Compound & Case & Functional & Remark & net Bader charge of the ruthenium atom in the ground state [e] & q$_{Bader}$(Ru) with the core hole (hole charge included) [e] \\
\hline
Ru(0001)-(2×2) with 0.25 ML of O in hcp sites & surface Ru atom (bonded to O and 9 Ru, and to N of the adsorbate; 0.9 Å below the adsorbate-free surface's top heavy atom; one of 2 alike) beside intact adsorbed Ti(NMe2)4, adsorbate coverage of 0.99 per nm² & r2SCAN on r2SCAN+rVV10 geometries & - & 0.30 & 0.00 \\
clean (110) surface of RuAl & surface Ru atom (bonded to 6 Al and 4 Ru, and to Cl of the adsorbate; 0.1 Å above the adsorbate-free surface's top heavy atom) beside intact adsorbed SiMe3Cl, adsorbate coverage of 1.00 per nm² & r2SCAN on r2SCAN+rVV10 geometries & at best metastable, as a reacted form is lower & -1.59 & -1.44 \\